Simulation summary

SevenNet-0+D3(BJ) (machine-learned potential) run on SbI3Cl3F5 (P1) finished: volume = 26.6 Å³/atom
GGA-PBEsol run on TiSi2-type titanium digermanide(100) slab, 6.2 Å thick layer finished: work function = 4.08 eV
r²SCAN run on GeSi5N8 (Pm), neutral N vacancy (site 2 of 8), 28-atom cell finished: net spin moment of the cell = 1 μB, largest spin moment on one atom = 0.226 μB
GGA-PBE run on lutetium scandium oxide(11-20) slab (#156), 5.1 Å thick layer (remark: doubtful: it includes the strain energy of another functional's geometry) finished: surface energy = 1.36 J/m2
WC run on ZrTi2N3(10-10) slab (#164), 8.0 Å thick layer finished: work function = 4.03 eV
r2SCAN+rVV10 run on ordered BeBr0.5Cl1.5 (#8) (remark: doubtful: it includes the strain energy of another functional's geometry) finished: energy of mixing from BeBr2 and BeCl2 in the Ibam structure = 2.746 meV/atom
MS2 run on ordered GeS0.25Se0.75, nanosheet finished: electron affinity = 3.25 eV
vdW-DF-cx run on Li4BaP2 (#141) finished: mean electron mass = 0.62 m_e